rock salt GaN with P on 4.17% of the anion sites, stress-free, Ga48P2N46 cell; LDA (remark: the same calculation in r2SCAN+rVV10 missed its lab check); energy relative to the wurtzite-type (B4) structure 896.7 meV per formula unit
diamond cubic Si in Fd-3m, No. 227, complex of Ga on a lattice site and Au on a lattice site, charge -1, spin 1/2, about Cs symmetry, nucleus: Si with 4 Si at 2.32 to 2.36 Å, 4.69 Å from the atom with the most spin, mean of 2 alike; PBEsol on HSE06 geometries; local spin population from Voronoi analysis 0.016 electrons
the reaction CH3O* → CH3* + O* on Mo/Si-terminated tetragonal MoSi2(110); rev-vdW-DF2; transition-state C–O bond length for the bond being broken 1.86 Å; absolute value of the transition-state imaginary frequency, frozen slab 585 cm⁻¹; net Bader charge on the adsorbate in the activated complex -1.13 e; ZPE correction to the forward barrier -0.11 eV
amorphous In-Ga oxide (In:Ga = 2:1), In atom (bonded to 6 O at 2.07 to 2.23 Å), defect-free, quenched sample 8; LAK on r2SCAN geometries (remark: such values missed their lab check, which had only other elements; a learned potential made the glass); ¹¹⁵In C_Q 168 MHz
Hf0.25Zr0.75O2 + 3.12 at.% Sr (cation basis), orthorhombic Pbca, antipolar, with 1.56% of O sites empty to balance the dopant charge, stress-free, one quasi-random Zr24Hf7SrO63 cell; LDA (remark: not checked against measurements); total energy relative to the ferroelectric orthorhombic phase (Pca21) -13.3 meV per formula unit
clean RuAl(110) surface, surface Al atom (bonded to 6 Ru and 3 Al, and to Co of the adsorbate; level with the adsorbate-free surface's top heavy atom; one of 2 alike) beside intact adsorbed CoCp2, coverage 1.00 per nm²; r2SCAN on r2SCAN+rVV10 geometries (remark: partly dissociated, with a bond stretched by over 18%; may be in another magnetic state; at best metastable, as a reacted form is lower); initial-state Al 2p3/2 CLS range over like atoms (max − min) 0.29 eV
H2O adsorbed on η2-CuAl(001) terminated by Al and Cu (axes b < c < a); detailed balance with unit sticking on RPBE//rev-vdW-DF2 (remark: the same calculation in rev-vdW-DF2 missed its lab check on binding energies); log10 of the desorption rate constant in s⁻¹ at 200 °C 11.8; log10 of the desorption rate constant in s⁻¹ at 300 °C 12.4; log10 of the desorption rate constant in s⁻¹ at 400 °C 12.8
P42/nmc tetragonal HfO2 containing 6.25% titanium on the metal sites, clamped to the polar phase's (111) plane at -2% biaxial strain, in its own lowest orientation, one quasi-random Hf30Ti2O64 cell; HSE06 on r2SCAN+rVV10 geometries (remark: not checked against measurements; the tetragonal cell is distorted, and is tetragonal only on average); offset of the highest occupied level from that of the polar Pca2_1 film, aligned at the anions -0.10 eV; conduction-band offset relative to the polar Pca21 film (anion-aligned) 0.18 eV
4H-SiC, complex of a vanadium-for-Si substitution and a S-for-C substitution, 4H polytype, charge +2, spin 1/2, on the quasi-cubic site of C and the quasi-cubic site of Si, about Cs symmetry, nucleus: C with 3 Si at 1.87 to 1.92 Å and 1 V at 1.88 Å, 1.88 Å from the atom with the most spin; HSE06; A(¹³C) principal value (smallest in magnitude) -15.9 MHz; ¹³C hyperfine tensor eigenvalue with the second-largest absolute value -16.1 MHz; ¹³C hyperfine tensor eigenvalue with the largest absolute value -23.5 MHz; core polarisation term of the ¹³C isotropic HFCC 7.33 MHz
m-HfO2(010) with TiN(001) top and bottom electrodes and 3.7 additional O atoms per nm², O atom (bonded to 3 Hf at 2.01 to 2.16 Å; 2.7 Å from the defect's centre; 4.1 Å into the monoclinic HfO2(010) from the electrode's outer plane) at H on O's site (2.0 Å into the monoclinic HfO2(010) from the electrode's outer plane) in a stack; LAK ΔSCF on r2SCAN geometries (remark: atoms' shifts narrowly missed their lab check; one small model of the interface; the shift's zero is unsure by a few tenths of an eV); O 1s CLS vs. the average BE 3–5.5 Å from the metal in defect-free m-HfO2(010) -0.09 eV
α-cristobalite SiO2(101) with 4.9 single silanols per nm², band of the bend of CH bonded to two C and Hf (mixed with the C-C stretch of CH bonded to two C and Hf; the highest in wavenumber of 6 such; 4 modes per cell) at the reacting site before the step O-Hf(C5H5)2Cl* + H2O → O-Hf(C5H5)2(OH)* + HCl (earlier: HfCp2Cl2 binds at O-H and loses Cl as HCl), 1.6 nm² cell; r2SCAN+rVV10 (remark: such values missed their lab check in r2SCAN+rVV10); mean harmonic wavenumber weighted by IR intensity 1466 cm⁻¹; harmonic frequency ω of the deuterated analog (D for H) 1352 cm⁻¹
splitting of surface-bound H2O2 into surface-bound OOH and one H adatom on Mo(110) with C6H5C2H5 preadsorbed at an areal density of 1.7 nm⁻², 1.75 nm² cell, PhEt: ethylbenzene; rev-vdW-DF2 (remark: this method missed its lab check on clean surfaces' barriers; the search may have missed a lower arrangement of the layer; only an estimate, as no saddle converged; a reactant or product has no intact minimum; the clean surface's cell may differ in width; the clean surface's value is doubtful); TS energy shift, covered minus clean surface, gas-referenced 0.15 eV
Ti in P63/mmc, free-standing 2.32 nm thick (0001) film, 10 atomic layers, 300 K, current along [1-100]; PBEsol on rescaled r2SCAN geometries (remark: not checked against measurements; functionals differ widely on its moments); Sharvin conductance per unit width with EF shifted by -0.2 eV 21.3 G₀/nm; Sharvin conductance per unit width with EF shifted by -0.1 eV 22.1 G₀/nm; Sharvin conductance per unit width with EF shifted by +0.1 eV 25.5 G₀/nm; Sharvin conductance per unit width with EF shifted by +0.2 eV 29.9 G₀/nm
decomposition of H2O* to OH* + H* over Ir(211) in the presence of coadsorbed cyclopentadienyl (Cp) at 1.6 nm⁻², 1.82 nm² cell; harmonic transition-state theory on r2SCAN+rVV10//rev-vdW-DF2 (remark: the same calculation in rev-vdW-DF2 missed its lab check on clean surfaces' barriers); lg(k_fwd/s⁻¹) at 200 °C 7.9; lg(k_fwd/s⁻¹) at 300 °C 8.7; lg(k_fwd/s⁻¹) at 400 °C 9.3; base-10 logarithm of the per-site reverse rate constant in s⁻¹ at 300 °C and unit coverages 1.4
V_O in a-In-Ga-Zn-O (In:Ga:Zn = 4:1:1), 174-atom sample no. 5; HISS (remark: a learned potential made the glass; not checked against measurements; a lower path may be missing); minimax barrier for long-range diffusion starting at the lowest-energy site, charge state +2 1.36 eV
TaN in P-62m, S migration by the interstitial mechanism, at rest S takes a site of N and pushes that atom out; r2SCAN+rVV10 on rescaled r2SCAN geometries (remark: not checked against measurements; the small cell strains the interstitial, raising its energy; the small cell strains the saddle, raising its energy; a lower path may have been missed); diffusion barrier along [001] without ZPE correction 4.70 eV; Em along [001] (incl. r2SCAN ZPE) 4.68 eV